a-InGaZnO4 at a low density of 5.24 g/cm³, O atom (neighbours Zn at 1.87 Å (which has 4 O), Zn at 1.97 Å (4 O), In at 2.06 Å (5 O); 2.54 Å from the defect) at interstitial H (charge 0; as H on metal; nearest metals Zn at 1.7 Å, In at 2.2 Å, Zn at 2.5 Å, Ga at 2.8 Å and In at 3.1 Å) by r²SCAN (remark: a learned potential made the glass; the structure isn't a minimum in HSE06; this form is never the stable one in HSE06) => s-like net spin within the atom's PAW radius 0.003 electrons, p contribution to the atom's net spin in its projector augmented-wave (PAW) sphere 0.090 electrons